DFT results

Q: What does LDA give for a (010)-oriented FeCo surface (Cmmm) (8.0 Å thin film) (remark: doubtful: it includes the strain energy of another functional's geometry)?
A: The surface energy is 2.9 J/m2.

Task: estimate the PBE result for the (001) surface of RuNiSi2 (P21) (4.6 Å film) (remark: doubtful: it includes the strain energy of another functional's geometry).
Answer: surface energy 1.8 J/m2

Q: What does PBE give for a (010)-oriented ZnCd2SeTe2 surface (Imm2) (6.5 Å thin film) (remark: doubtful: it includes the strain energy of another functional's geometry)?
A: The surface energy is 0.3 J/m2.

Q: What does PBEsol give for a (001)-oriented rutile-type zirconium(IV) oxide surface (P42/mnm) (6.5 Å thin film)?
A: The surface energy is 1.5 J/m2.
Measurements on ZrO2 (phase not stated) find a mean surface energy of 0.6 J/m².

Task: estimate the PBE result for a (010)-oriented Sn2Sb2Se5 surface (Cm) (8.9 Å thin film).
Answer: surface energy 0.2 J/m2

Q: What does PBE+D3 give for a (11-20)-oriented ZnHgMgTe3 surface (P3m1) (6.7 Å thin film) (remark: doubtful: it includes the strain energy of another functional's geometry)?
A: The surface energy is 0.4 J/m2.

Q: What does PBE give for the (010) surface of Pb4SnSe5 (R-3m) (6.4 Å film) (remark: doubtful: it includes the strain energy of another functional's geometry)?
A: The surface energy is 0.5 J/m2.

Q: What does PBEsol give for a (100)-oriented AlY2Si2 surface (Immm) (4.1 Å thin film)?
A: The surface energy is 1.5 J/m2.

Task: estimate the r²SCAN result for the (010) surface of Sc3InAlN5 (Imm2) (9.0 Å film).
Answer: surface energy 1.1 J/m2

Q: What does WC give for the (110) surface of rock-salt ZnO (Fm-3m) (10.7 Å film) (remark: doubtful: it includes the strain energy of another functional's geometry)?
A: The surface energy is 1.6 J/m2.

Q: What does PBE give for the (0001) surface of trigonal Te (P3121) (6.0 Å film)?
A: The surface energy is 0.2 J/m2.

Q: What does PBEsol give for a (110)-oriented RuCoGeSi surface (P4mm) (8.8 Å thin film)?
A: The surface energy is 1.4 J/m2.